First-principles data

| compound | symmetry | system | functional | remark | result |
|---|---|---|---|---|---|
| ErMnNi4 | F-43m, cubic | dilute-limit Al incorporation | DFT (r2SCAN) | it replaces Mn; with a chemical potential of -0.41 eV for the replaced atom | E_sol relative to the pure solute element -0.92 eV |
| CuF4Sr | I4/mcm, tetragonal | (001) face, terminated by half a plane of Cu, with 2 F beneath, from the bulk band edges | DFT (r2SCAN) | - | EA 5.35 eV |